Calculated properties

DFT-PBEsol predicts that CsZnBiBr6 (#149) (on the lattice of CsCdBiBr6) has a static k value of 11.3.
DFT-PBEsol gives ScCu3Al2O6 (#164) a static k value of 11.0.
DFT-PBEsol gives Ruddlesden-Popper Ba2ZrO4 (at 3 GPa) a static k value of 39.2.
DFT-PBEsol gives K2TlInBr4 (#10) a static k value of 12.0.